First-principles data

We ran HSE on a substitutional S impurity at the N site complexed with a substitutional Mn impurity at the Ga site in wurtzite gallium nitride (charge +1, spin 2, about Cs symmetry, nucleus: Ga with 4 N at 1.93 to 1.96 Å, 3.28 Å from the atom with the most spin, mean of 2 alike) (remark: the isotropic part lacks core polarization) and found that its ⁶⁹Ga principal hyperfine coupling constant (smallest in magnitude) is 15.7 MHz, its gallium-69 hyperfine parameter along the principal axis of second-strongest coupling is 16.3 MHz and its ⁶⁹Ga principal hyperfine coupling constant (largest in magnitude) is 19.3 MHz.